First-principles data

Q: What does DFT (PBEsol) give for B6Eu3Rh8 (Fmmm, orthorhombic)?
A: The f-electron excitation energy to the unoccupied bands in the Hubbard-I approximation is 0.2 eV.

Q: What does DFT (PBEsol) give for Br2Yb (Pbcn, orthorhombic)?
A: The f-electron excitation energy to the unoccupied bands in the Hubbard-I approximation is 2.5 eV.

Task: estimate the DFT (PBEsol) result for NaHoTi2O6 (Pmn21).
Answer: f-electron excitation energy to the unoccupied bands in the Hubbard-I approximation 6.2 eV

Task: estimate the DFT (PBEsol) result for Li2CeBr2Cl4 (C2/m).
Answer: f-electron excitation energy to the unoccupied bands in the Hubbard-I approximation 0.1 eV